First-principles data

## L12 NiPt3 (Pm-3m, no. 221)
r²SCAN results
bulk modulus: 254 GPa

## NaB3O3(OH)4 (C2/c)
r²SCAN results
elastic constant (C44): 10.9 GPa
elastic constant (C55): 9.4 GPa
elastic constant (C66): 19.8 GPa
elastic constant (C15): -2.2 GPa
elastic constant (C25): 2.6 GPa
elastic constant (C35): -0.1 GPa

## La4As2O4S5 (P1)
HSE results
calculated band gap: 2.63 eV

## Ce4Ga2O4S5 (P1, no. 1)
r²SCAN results
states at the Fermi level per eV per atom of its element (Ce 5d): 0.033
states at the Fermi level per eV per atom of its element (Ce 4f): 2.61
states at the Fermi level per eV per atom of its element (Ga 4s): 0.058
states at the Fermi level per eV per atom of its element (Ga 4p): 0.043
states at the Fermi level per eV per atom of its element (O 2p): 0.029
states at the Fermi level per eV per atom of its element (S 3p): 0.066